{"compound": "polar orthorhombic (Pca21) ZrO2 with Sc on 6.25% of the cation sites and compensating vacancies on 1.56% of the O sites", "system": "clamped to the polar phase's (111) plane at 0% biaxial strain, in its own lowest orientation, one quasi-random Zr30Sc2O63 cell", "method": "r2SCAN+rVV10", "average Bader charge of Sc [e]": 2.12, "average Bader charge of Zr [e]": 2.69, "average Bader charge of O [e]": -1.35}
{"compound": "layered hexagonal (held flat) AlN with Sc on 41.7% of the cation sites, with the dopants confined to every second basal plane", "system": "stress-free, Al28Sc20N48 cell", "method": "r2SCAN+rVV10", "average Bader charge of Sc [e]": 1.89, "average Bader charge of Al [e]": 2.49, "average Bader charge of N [e]": -2.24}
{"compound": "polar orthorhombic (Pca21) HfO2 with Sc on 12.5% of the cation sites and compensating vacancies on 3.12% of the O sites", "system": "(111) film at +2% biaxial strain, one quasi-random Hf28Sc4O62 cell", "method": "r2SCAN+rVV10", "average Bader charge of Sc [e]": 2.13, "average Bader charge of Hf [e]": 2.72, "average Bader charge of O [e]": -1.37}
{"compound": "HfO2 with the monoclinic P21/c structure, Sc acceptors on 6.25% of the cation sublattice, O-site vacancies (1.56%) providing charge compensation", "system": "in-plane lattice fixed to the polar phase's (111) plane at +1% biaxial strain, most stable orientation of this phase, one Hf30Sc2O63 special quasirandom structure", "method": "r2SCAN+rVV10", "average Bader charge of Sc [e]": 2.10, "average Bader charge of Hf [e]": 2.71, "average Bader charge of O [e]": -1.36}
{"compound": "zinc blende Al0.67Sc0.33N with Ge on 18.8% of the cation sites and compensating vacancies on 6.25% of the cation sites", "system": "stress-free, one quasi-random Al20Sc16Ge9N48 cell", "method": "r2SCAN+rVV10", "average Bader charge of Sc [e]": 1.88, "average Bader charge of Al [e]": 2.49, "average Bader charge of Ge [e]": 2.00, "average Bader charge of N [e]": -2.04}
{"compound": "polar orthorhombic (Pca21) Hf0.5Zr0.5O2 with Sc on 12.5% of the cation sites and compensating vacancies on 3.12% of the O sites", "system": "(001) film at -2% biaxial strain, one quasi-random Hf14Zr14Sc4O62 cell", "method": "r2SCAN+rVV10", "remark": "the polar phase is strongly distorted", "average Bader charge of Sc [e]": 2.12, "average Bader charge of Hf [e]": 2.72, "average Bader charge of Zr [e]": 2.68, "average Bader charge of O [e]": -1.36}
{"compound": "scandium-doped tetragonal Hf0.5Zr0.5O2 (space group P42/nmc) with Sc on 6.25% of its cation sites and compensating vacancies on 1.56% of its O sites", "system": "in-plane lattice fixed to the polar phase's (111) plane at 0% biaxial strain, most stable orientation of this phase, one Hf15Zr15Sc2O63 special quasirandom structure", "method": "r2SCAN+rVV10", "average Bader charge of Sc [e]": 2.13, "average Bader charge of Hf [e]": 2.73, "average Bader charge of Zr [e]": 2.70, "average Bader charge of O [e]": -1.36}
{"compound": "antipolar orthorhombic (Pbca) HfO2 with Sc on 12.5% of the cation sites and compensating vacancies on 3.12% of the O sites", "system": "stress-free, one quasi-random Hf28Sc4O62 cell", "method": "r2SCAN+rVV10", "average Bader charge of Sc [e]": 2.13, "average Bader charge of Hf [e]": 2.72, "average Bader charge of O [e]": -1.37}
{"compound": "nonpolar layered hexagonal GaN in which the layers are held flat and scandium substitutes for 41.7% of all cations while occupying only alternate basal layers", "system": "relaxed lattice, Ga28Sc20N48 simulation cell", "method": "r2SCAN+rVV10", "average Bader charge of Sc [e]": 1.91, "average Bader charge of Ga [e]": 1.64, "average Bader charge of N [e]": -1.75}
{"compound": "Hf0.5Zr0.5O2 in the orthorhombic Pbcn structure with 6.25% Sc and 6.25% Ta substitution on the cation sublattice", "system": "zero external stress, random alloy modelled by one Hf14Zr14Sc2Ta2O64 SQS", "method": "r2SCAN+rVV10", "average Bader charge of Sc [e]": 2.15, "average Bader charge of Hf [e]": 2.73, "average Bader charge of Zr [e]": 2.70, "average Bader charge of Ta [e]": 3.05, "average Bader charge of O [e]": -1.35}
{"compound": "Sc-substituted wurtzite GaN (66.7% cation-site substitution)", "system": "zero external stress, random alloy modelled by one Sc32Ga16N48 SQS", "method": "r2SCAN+rVV10", "average Bader charge of Sc [e]": 1.89, "average Bader charge of Ga [e]": 1.63, "average Bader charge of N [e]": -1.80}
{"compound": "tetragonal polymorph of Hf0.5Zr0.5O2 (P42/nmc) with 3.12% of its cation sites taken by Sc and 3.12% by P", "system": "zero external stress, random alloy modelled by one Hf15Zr15ScPO64 SQS", "method": "r2SCAN+rVV10", "average Bader charge of Sc [e]": 2.14, "average Bader charge of Hf [e]": 2.74, "average Bader charge of Zr [e]": 2.70, "average Bader charge of P [e]": 3.86, "average Bader charge of O [e]": -1.37}